Computed values

HfNbPd [P4/nmm], (100) surface, 5.1 Å film | DFT-PBEsol | specific surface energy 2.37 J/m²
ordered Sn₀.₅Ge₀.₅O₂(001) surface [C2/m], 14.8 Å film | SevenNet-0+D3(BJ) (machine-learned potential) | specific surface energy 0.60 J/m²
AlCa₆Zn(100) surface [I4/mmm], 7.9 Å film | hybrid DFT (HSE06) (remark: doubtful: it includes the strain energy of another functional's geometry) | specific surface energy 0.57 J/m²
Ge₂Y₃(101) surface [P4/mbm], 5.5 Å film | DFT-PBEsol | specific surface energy 1.50 J/m²
Al₂CFe₂La₂(010) surface [C2/m], 10.5 Å film | BEEF-vdW (remark: doubtful: it includes the strain energy of another functional's geometry) | specific surface energy 1.60 J/m²
AuGa₃Sc₄(110) surface [P4/mmm], 11.8 Å film | DFT-PBEsol | specific surface energy 1.32 J/m²
InScSe₃Zn(010) surface [P2₁/m], 7.8 Å film | hybrid DFT (HSE06) (remark: doubtful: it includes the strain energy of another functional's geometry) | specific surface energy 0.39 J/m²
InGeO3 [P-31m], (10-10) surface, 18.5 Å film | DFT (LDA) (remark: doubtful: it includes the strain energy of another functional's geometry) | specific surface energy 1.29 J/m²
Ir₂Sc₃Zn(101) surface [P4/mmm], 9.1 Å film | DFT-PBEsol | specific surface energy 2.21 J/m²
Zr3NbC2N2 [R-3m], (11-20) surface, 4.8 Å film | DFT-PBEsol | specific surface energy 3.30 J/m²
OPrSbZn(100) surface [P4/nmm], 6.1 Å film | SevenNet-0 (machine-learned potential) | specific surface energy 0.70 J/m²
Rh₃W(100) surface [I4/mmm], 9.5 Å film | hybrid DFT (HSE06) (remark: doubtful: it includes the strain energy of another functional's geometry) | specific surface energy 3.00 J/m²
ZnO [I4cm], (110) surface, 13.5 Å film | r2SCAN+rVV10 (remark: doubtful: it includes the strain energy of another functional's geometry) | specific surface energy 1.21 J/m²
Ag₃Cu₇(101) surface [P4/mmm], 11.2 Å film | hybrid DFT (HSE06) (remark: doubtful: it includes the strain energy of another functional's geometry) | specific surface energy 1.14 J/m²
CoRuSc₂(110) surface [P4/mmm], 4.4 Å film | DFT-PBEsol | specific surface energy 1.89 J/m²
K₂PdTe₂(100) surface [Immm], 12.0 Å film | SCAN (remark: doubtful: it includes the strain energy of another functional's geometry) | specific surface energy 0.61 J/m²
Se₅SiY₅(100) surface [C2/m], 18.2 Å film | HSE12 (remark: doubtful: it includes the strain energy of another functional's geometry) | specific surface energy 1.26 J/m²
F₄Pd(100) surface [Fdd2], 11.5 Å film | DFT (LDA) (remark: doubtful: it includes the strain energy of another functional's geometry) | specific surface energy 1.11 J/m²
CTaZr(110) surface [C2/m], 12.1 Å film | PET-MAD-S 1.6 (machine-learned potential) | specific surface energy 2.93 J/m²
BiLuO₃(100) surface [Pnma], 9.1 Å film | DFT-PBEsol | specific surface energy 0.93 J/m²
AuCl₆CuRb₂(100) surface [I4/mmm], 14.0 Å film | DFT (r2SCAN) | specific surface energy 0.16 J/m²
Br₂Cl₄PtTl₂(101) surface [I4/mmm], 5.7 Å film | DFT-PBEsol | specific surface energy 0.05 J/m²
Co₂Hf₃Rh(110) surface [P4/mmm], 8.9 Å film | DFT-PBEsol | specific surface energy 1.79 J/m²
Ag₅Au₃(100) surface [I4̄m2], 8.1 Å film | HISS (remark: doubtful: it includes the strain energy of another functional's geometry) | specific surface energy 0.95 J/m²